Simulation summary

We ran r2SCAN+rVV10 on the reaction [C2H3O2]* + Zr(NMe2)4 → NMe2* + [C2H3O2]Zr(NMe2)3* (Zr(NMe2)4 = tetrakis(dimethylamido)zirconium) at a full inhibitor layer of acetic acid (bound by AcOH → C2H3O2* + ½ H2; 5.6 per nm²) on pristine (100) surface of TiN (1.78 nm² cell) (remark: not checked against measurements; a higher saddle may lie on the way; an unconfirmed saddle) and found that its E_TS − E(separated reactants) is 1.41 eV.

When the reaction Si-O + H2 → Si-H + H-O of one molecule with one Si-O bond in SiO₂ glass (at one 1.63 Å bond picked as typical, with the attacked Si bonded to 4 O, and the leaving O to 2 Si at an angle of 128° to the bond) is calculated with PBE0-D3(BJ) on r2SCAN+rVV10 geometries (remark: barely checked against measurements; a learned potential made the glass; probably about 0.2 eV too low, to judge by coupled cluster on molecules), the energy of the transition state with respect to the separated reactants (free molecule and glass) is 2.50 eV and the energy barrier relative to the most stable pre-reaction complex at the bond is 2.66 eV.

When the reaction MoCl5 → MoCl4* + Cl* at a full inhibitor layer of aniline (bound by aniline + OH* → C6H6N* + H2O; 2.7 per nm²) on amorphous TiO₂ with 4.1×10¹⁴ OH/cm² (1.46 nm² cell) is calculated with optB88-vdW//r2SCAN+rVV10 (remark: not checked against measurements; one patch of a glass that a learned potential made), the E_TS − E(separated reactants) is -1.16 eV and the ΔE_TS, inhibited minus uninhibited surface, each at its best site is 0.14 eV.

We ran rev-vdW-DF2//r2SCAN+rVV10 on the reaction Ru(tmm)(CO)3 → Ru(tmm)(CO)2* + CO (Ru(tmm)(CO)3 = tricarbonyl(trimethylenemethane)ruthenium) at a full inhibitor layer of butanethiol (bound by BuSH + OH* → C4H9S* + H2O; 3.3 per nm²) on amorphous HfO₂ with 6.7×10¹⁴ OH/cm² (1.19 nm² cell) (remark: not checked against measurements; a structure isn't fully relaxed; from a constrained structure, not a true saddle; one patch of a glass that a learned potential made) and found that its E_TS − E(separated reactants) is 3.33 eV, its transition-state energy relative to the adsorbed state is 3.88 eV and its ΔE_TS, inhibited minus uninhibited surface, each at its best site is 2.44 eV.

We ran rev-vdW-DF2//r2SCAN+rVV10 on the reaction [C4H12NSi]* + Mo(PhEt)2 → [C4H12NSi]Mo(PhEt)* + PhEt (Mo(PhEt)2 = bis(ethylbenzene)molybdenum) at a full inhibitor layer of bis(dimethylamino)dimethylsilane (bound by SiMe2(NMe2)2 + H* → SiC4H12N* + C2H7N; 1.8 per nm²) on amorphous Al2O3 with 7.2 OH per nm² (1.11 nm² cell) (remark: not checked against measurements; from a constrained structure, not a true saddle; one patch of a glass that a learned potential made; the slab has a lower form) and found that its E_TS − E(separated reactants) is 1.35 eV.

We ran rev-vdW-DF2//r2SCAN+rVV10 on the reaction RuEt(CO)2* + H2 → RuH(CO)2* + C2H6 (with further changes of bonds) on Si(100)-(2×1), with one H on each dimer atom, carrying the product of Si-H* + RuCpEt(CO)2 → Si-RuEt(CO)2* + CpH (1.18 nm² cell) (remark: not checked against measurements; a lower path may exist) and found that its E_TS − E(separated reactants) is 0.00 eV.

When the reaction [C6H5N]H* + Hf(NMe2)4 → [C6H5N]Hf(NMe2)3* + HNMe2 (Hf(NMe2)4 = tetrakis(dimethylamido)hafnium) at a full inhibitor layer of aniline (bound by aniline → C6H6N* + ½ H2; 2.0 per nm²) on bare (0001) face of cobalt (1.47 nm² cell) is calculated with r2SCAN+rVV10 (remark: not checked against measurements; an unconfirmed saddle), the E_TS − E(separated reactants) is 0.00 eV and the transition-state energy relative to the adsorbed state is 0.88 eV.

When the reaction O-H* + Hf(NMe2)4 → O-Hf(NMe2)3* + HNMe2 (Hf(NMe2)4 = tetrakis(dimethylamido)hafnium) at a full inhibitor layer of butylphosphonic acid (bound by BuPO3H2 + OH* → PC4H10O3* + H2O; 5.6 per nm²), less one molecule per cell, on OH-covered Cu₂O(100) (5.6 bridging OH per nm²), a model for native Cu oxide (1.43 nm² cell) is calculated with r2SCAN+rVV10 (remark: not checked against measurements; a surface atom is drawn up, over an unknown barrier; from a constrained structure, not a true saddle; the reference layer relaxed to a lower form), the E_TS − E(separated reactants) is 5.88 eV and the transition-state energy relative to the adsorbed state is 6.60 eV.